r²SCAN + transition-state theory with r²SCAN vibrations gives a nickel interstitial (Ni_{i}) in orthorhombic Al3Ni (Pnma) (remark: this method missed its lab check on diffusion in compounds) a log₁₀ of the defect's own diffusivity parallel to a (cm²/s, not multiplied by defect concentration) at 300 °C of -13.6. rev-vdW-DF2 predicts that an overlayer of CN species on the ZrSi2(021) slab terminated by Si atoms (bulk axes c < a < b) (in-plane cell area 0.92 nm²) (remark: not checked against measurements) has an adlayer formation energy per adsorbate at 1.1 nm⁻², from CH4(g), NH3(g) and H2(g) of 1.86 eV and an adlayer formation energy per adsorbate at 3.3 nm⁻², from CH4(g), NH3(g) and H2(g) of 1.89 eV. scalar-relativistic r²SCAN predicts that the Na + In system (two neutral atoms in free space) (lowest-energy electronic solution found) has a HOMO energy at 0.2 Å of -7.62 eV, a HOMO energy at 0.25 Å of -7.58 eV, a HOMO energy at 0.3 Å of -7.41 eV, a HOMO energy at 0.35 Å of -6.75 eV, a HOMO energy at 0.4 Å of -5.94 eV and a HOMO energy at 0.45 Å of -5.66 eV. LC-ωPBE + transition-state theory with a kT/h prefactor predicts that a Ga dangling bond (backed by three As) near the interface of HfO2 on GaAs(110) (1.0 Å into the GaAs from interface 1, the upper (110) face of GaAs against HfO2, total charge 0, reaction: Ga• + H2 → Ga-H + H) (remark: one path at one site in one model; the H2 is bound to the site; the released atom ends up bonded, not free; an end point may not be fully relaxed; not checked against measurements) has a lg(kf/s⁻¹), ZPE-corrected, at 125 °C of 4.8 and a lg(kf/s⁻¹), ZPE-corrected, at 400 °C of 8.4. r²SCAN on HSE06 geometries predicts that carbon incorporated on the silicon sublattice next to the silicon vacancy (CSi–VSi) in zincblende Si0.5Ge0.5 (F-43m) (an ordered alloy, charge +1, spin 1/2, about Cs symmetry, nucleus: Si with 4 Ge at 2.40 to 2.42 Å, 6.33 Å from the atom with the most spin) (remark: sensitive to the k-mesh) has a site spin magnetisation (Voronoi-cell integration) of 0.029 electrons. HSE06+rVV10 on r²SCAN+rVV10 geometries gives one Pd atom on a perfect, vacancy-free 1T-HfS2 ML sheet (freestanding) (remark: the same calculation in r2SCAN+rVV10 missed its lab check; may not be converged) a transition-state energy for penetration relative to the free atom of -0.29 eV. r²SCAN+rVV10 gives a Ga atom (in C4H10Ga; bonded to 2 C, and to 2 N of the surface) of the adsorbed product of the step N-H* + GaEt3 → N-GaEt2* + C2H6 on (0001) face of beta-Si3N4 bearing 6.0 NH2 and 6.0 NH species per square nanometre (areal coverage of 0.67 per square nanometer) (remark: the product may have lower forms) a min. Ga-C bond distance of 1.99 Å, a longest Ga–C bond length of 2.02 Å, a shortest adsorbate–surface Ga–N distance of 1.98 Å, a d_max(Ga–N_surf) of 2.11 Å and a vertical position with respect to the top non-H surface atom prior to adsorption of 0.4 Å. HSE06 hybrid DFT predicts that cobalt incorporated on the silicon sublattice (CoSi) in tetragonal ordered Ge0.25Si0.75 (P-4m2) (ordered alloy, 1c site with 4 Si nearest neighbors at an average distance of 2.36 Å) (remark: this method missed its lab check on levels) has a 0–0 transition energy for hole capture starting from charge state -1 of 0.47 eV, a reorganization energy for hole capture by the q = -1 defect of 0.14 eV, a mean phonon energy ħω for hole capture at q = -1 of 27 meV, a lower bound on the Huang–Rhys factor S for hole capture in charge state -1 of 5.1, a ΔEb (classical, nonradiative hole capture, q = -1) of 0.20 eV and an emission maximum assuming radiative hole capture by a center of charge -1 of 0.33 eV. LAK with a full core hole on r²SCAN geometries predicts that an O atom (of a hydroxyl; neighbours Ga at 1.83 Å (which has 4 O), In at 2.16 Å (6 O); H at 1.004 Å; 1.0 Å from the defect) at interstitial H (charge +1; as a hydroxyl; nearest metals Ga at 2.3 Å, Ga at 2.5 Å, Ga at 2.6 Å, In at 2.7 Å and In at 3.5 Å) in amorphous In-Ga-Zn oxide (In:Ga:Zn = 2:2:1) (remark: such values missed their lab check; a learned potential made the glass; includes a lasting rearrangement of the glass) has a shift in the O K-edge absorption threshold with respect to the same atom without the defect of 1.34 eV and a change in oxygen K-edge X-ray absorption centroid energy from that of the same atom without the defect of 1.31 eV. HSE06 on r²SCAN geometries gives an O atom (bonded to 2 In and 1 Ga at 1.82 to 2.18 Å) in amorphous In-Ga-O with In:Ga = 3:1 (quenched, defect-free, sample ID 1) (remark: such values missed their lab check; a learned potential made the glass) a ¹⁷O QCC (C_Q) of 4.65 MHz. rev-vdW-DF2 predicts that free-standing monolayer 2H-WS2 with V replacing W beside a missing S atom (remark: not checked against measurements) has a formation energy when neutral (from bcc V, bcc W and α-S) of 2.96 eV. r²SCAN-D4//PBE0-D3(BJ) predicts that the gas-phase reaction TiCl3(OEt) → TiCl3(OH) + C2H4 (remark: not checked against measurements) has a Δ‡H at 298 K (one step) of 222.4 kJ mol⁻¹. transition-state theory on rev-vdW-DF2//r²SCAN+rVV10 predicts that the reaction Hf(NMe2)4 → C8H23HfN4* + H* (by C-H scission, on the surface's metal atoms; Hf(NMe2)4 = tetrakis(dimethylamido)hafnium) at a full inhibitor layer of butylphosphonic acid (bound by BuPO3H2 → PC4H10O3* + ½ H2; 5.6 per nm²), less one molecule per cell, on clean (100) surface of TiN (1.78 nm² supercell, gas pressure 10 Pa) (remark: not checked against measurements; from a constrained structure, not a true saddle; with estimated vibrations) has a log10 of the forward rate constant from the adsorbed state (s⁻¹) at 250 °C of -29.5. RPBE on rescaled r²SCAN geometries predicts that a free-standing 0.68 nm thick (110) film of Ir (Fm-3m) (5 atomic layers, with 9.5 H atoms/nm² adsorbed in an ordered layer on the top face) (remark: not checked against measurements) has an adsorption energy per H atom relative to ½ H2 (negative = bound, no ZPE) of -0.42 eV. optB88-vdW//rev-vdW-DF2 gives WO2Cl2 (Pmc21) (remark: not checked against measurements; has imaginary modes) a harmonic free energy of formation at 200 °C from solid W and O2 gas at 1 bar and Cl2 gas at 1 bar of -1.488 eV/atom, a harmonic free energy of formation at 300 °C from solid W and O2 gas at 1 bar and Cl2 gas at 1 bar of -1.423 eV/atom and a harmonic free energy of formation at 400 °C from solid W and O2 gas at 1 bar and Cl2 gas at 1 bar of -1.359 eV/atom. HSE06 on r²SCAN geometries gives an O atom (bonded to 3 Ga at 1.85 to 1.93 Å) in amorphous Ga2O3 (quenched, defect-free, sample ID 2) (remark: such values missed their lab check; a learned potential made the glass) a ¹⁷O QCC (C_Q) of 5.28 MHz.